Calculated properties

Q: What does HSE06 + SOC give for p-type conduction in MgSr2Ge2O7 (space group P-421m) (remark: The holes are so heavy that they may hop rather than move in bands, which the calculation assumes)?
A: The thermoelectric power (TEP) at 900 K with doping of 1e+18 per cubic centimetre is 897 μV/K, the thermoelectric power (TEP) at 900 K with doping of 1e+19 per cubic centimetre is 699 μV/K, the thermoelectric power (TEP) at 900 K with doping of 1e+20 per cubic centimetre is 500 μV/K and the thermoelectric power (TEP) at 900 K with doping of 1e+21 per cubic centimetre is 301 μV/K.

Task: estimate the hybrid DFT (HSE06) result for CoSO4F (space group P-1).
Answer: high-frequency dielectric constant 3.53, n 1.88, birefringence 0.121, normal-incidence reflectivity from ε∞ 0.093 and electronic polarizability 9.18 Å³ per formula unit

Task: estimate the r2SCAN + SOC result for n-type conduction in Al2CuAgTe4 (space group I-4).
Answer: thermoelectric power (TEP) at 300 K with doping of 1e+18 per cubic centimetre -254 μV/K, thermoelectric power (TEP) at 300 K with doping of 1e+19 per cubic centimetre -103 μV/K, thermoelectric power (TEP) at 300 K with doping of 1e+20 per cubic centimetre -71 μV/K and thermoelectric power (TEP) at 300 K with doping of 1e+21 per cubic centimetre -55 μV/K

Task: estimate the r2SCAN+rVV10 result for Sr3AsN (space group Imma) (remark: without LO-TO splitting).
Answer: ω_max(Γ) 419 cm^-1

Q: What does DFT (r2SCAN) give for HfKCsO3 (space group Cmcm) (remark: has imaginary modes)?
A: The minimum phonon frequency (negative if imaginary) is -30 cm^-1, the upper limit of the phonon spectrum is 732 cm^-1 and the highest longitudinal-optic mode frequency at the Brillouin zone centre is 732 cm^-1.

Task: estimate the DFT (r2SCAN) result for Ga2CaSrSi2 (space group P63/mmc).
Answer: superconducting gap parameter Δ 1.3 meV, relative spread of the superconducting gap 67 %, London penetration depth λL 91 nm, SC coherence length (ξ) 34 nm, electronic heat capacity coefficient renormalised by electron-phonon coupling 13 mJ/(K² mol of formula units) and total DOS at the Fermi level (both spins) 0.43 per eV per atom

Task: estimate the r2SCAN+U result for V2HfF8 (space group C2/m) (calculated at 300 K).
Answer: a-axis κph within one 100 nm crystallite 2.6 W/m·K, b-axis lattice thermal conductivity of a single 100 nm grain 4.5 W/m·K and phonon thermal conductivity in the c direction inside one 100 nm grain 4.0 W/m·K

Task: estimate the HSE06 + SOC result for p-type conduction in NaRbO (space group P4/nmm).
Answer: thermoelectric power (TEP) at 600 K with doping of 1e+18 per cubic centimetre 850 μV/K, thermoelectric power (TEP) at 600 K with doping of 1e+19 per cubic centimetre 652 μV/K, thermoelectric power (TEP) at 600 K with doping of 1e+20 per cubic centimetre 455 μV/K and thermoelectric power (TEP) at 600 K with doping of 1e+21 per cubic centimetre 266 μV/K

Q: What does DFT (r2SCAN) give for YNi6Si4 (space group P-6m2)?
A: The high-energy cut-off of the phonon spectrum is 52 meV.

Task: estimate the DFT (r2SCAN) result for In2C3N6 (space group R-3c).
Answer: energy above the convex hull 0.0 meV per atom, cohesive energy 5.17 eV atom⁻¹ and crystal density 3.75 g/cm3

Q: What does DFT (r2SCAN) give for Al4InCuSe8 (space group C2)?
A: The centroid of the Cu-projected phonon DOS is 109 cm^-1, the centroid of the In-projected phonon DOS is 124 cm^-1, the centroid of the Al-projected phonon DOS is 309 cm^-1 and the centroid of the Se-projected phonon DOS is 149 cm^-1.

Task: estimate the DFT (r2SCAN) result for CuAl5Se8 (space group P-42m) (at 600 K).
Answer: phonon frequency at 50% of cumulative κ_lat (grain size 100 nm) 48 cm^-1 and phonon frequency at 90% of cumulative κ_lat (grain size 100 nm) 111 cm^-1